Calculations on LuPd3Au (P1) (P1 order with 39% unlike pairs) with HSE06 (remark: doubtful: it includes the strain energy of another functional's geometry) yield a formation energy per atom of -0.8 eV atom⁻¹.

Calculations on LiBi (Pm-3m) with TPSS yield a formation energy per atom of -0.4 eV atom⁻¹.

Calculations on VRu3 (Pm-3m) with LDA (remark: doubtful: it includes the strain energy of another functional's geometry) yield a formation energy per atom of -0.1 eV atom⁻¹.

With LAK, we obtain for La6C2InSb (Fm-3m) (remark: doubtful: it includes the strain energy of another functional's geometry) a formation energy per atom of -0.6 eV atom⁻¹.

Calculations on NiPdSe2 (Pnnm) with MACE-MPA-0 (machine-learned potential) yield a formation energy per atom of -0.2 eV atom⁻¹.

With LDA, we obtain for In2GaPBi2 (I-4m2) (remark: doubtful: it includes the strain energy of another functional's geometry) a formation energy per atom of 0.0 eV atom⁻¹.

Calculations on SrMgLa2O5 (Immm) with r2SCAN yield a formation energy per atom of -3.3 eV atom⁻¹.

With PET-MAD-S 1.6 (machine-learned potential), we obtain for Na2MgBr2Cl2 (I4/mmm) a formation energy per atom of -1.9 eV atom⁻¹.

With RPA@r²SCAN, we obtain for LaYTa2O8 (P2) a formation energy per atom of -3.5 eV atom⁻¹.

Calculations on Ni2GeSi (Pmc21) with MACE-MPA-0 (machine-learned potential) yield a formation energy per atom of -0.4 eV atom⁻¹.

Calculations on AlZr5C6 (C2/m) with HSE06 (remark: doubtful: it includes the strain energy of another functional's geometry) yield a formation energy per atom of -0.6 eV atom⁻¹.

With BLYP, we obtain for Ta2V4FeIr (Pm) (remark: doubtful: it includes the strain energy of another functional's geometry) a formation energy per atom of -0.2 eV atom⁻¹.

With PBEsol, we obtain for Ti2SiMoC4 (P3m1) a formation energy per atom of 0.1 eV atom⁻¹.

With MACE-MPA-0 (machine-learned potential), we obtain for Pd12NiSn3 (P4/mmm) a formation energy per atom of -0.4 eV atom⁻¹.

With PBEsol, we obtain for V5Te8 (C2/m) a formation energy per atom of -0.3 eV atom⁻¹.

Calculations on LaHg2Al (Fm-3m) with PET-MAD-S 1.6 (machine-learned potential) yield a formation energy per atom of -0.4 eV atom⁻¹.